Simulation summary

- CaBe2As2 (P-3m1): diffusion Monte Carlo on cohesion (with LDA's fixed nodes, against r²SCAN+rVV10) diffusion Monte Carlo correction to the cohesive energy -0.40 eV per atom
- (ClO<sub>2</sub>F)(ClF<sub>3</sub>) (P1, No. 1): diffusion Monte Carlo on cohesion (with LDA's fixed nodes, against r²SCAN+rVV10) diffusion Monte Carlo correction to the cohesive energy -0.29 eV per atom
- ZrP<sub>2</sub>S<sub>6</sub> (P4<sub>2</sub>/m, No. 84): diffusion Monte Carlo on cohesion (with LDA's fixed nodes, against r²SCAN) diffusion Monte Carlo correction to the cohesive energy 0.02 eV per atom
- AsSeI (P3m1, No. 156): diffusion Monte Carlo on cohesion (with LDA's fixed nodes, against r²SCAN+rVV10) diffusion Monte Carlo correction to the cohesive energy -0.25 eV per atom
- LiZnN (F-43m, No. 216): diffusion Monte Carlo on cohesion (with LDA's fixed nodes, against r²SCAN) diffusion Monte Carlo correction to the cohesive energy 0.00 eV per atom
- Rb<sub>2</sub>MgH<sub>4</sub> (Pnma, No. 62): diffusion Monte Carlo on cohesion (with LDA's fixed nodes, against r²SCAN) diffusion Monte Carlo correction to the cohesive energy 0.01 eV per atom
- Ca3AsN (Pnma): diffusion Monte Carlo on cohesion (with LDA's fixed nodes, against r²SCAN) diffusion Monte Carlo correction to the cohesive energy -0.19 eV per atom
- S (R-3, No. 148): diffusion Monte Carlo on cohesion (with LDA's fixed nodes, against r²SCAN+rVV10) diffusion Monte Carlo correction to the cohesive energy -0.21 eV per atom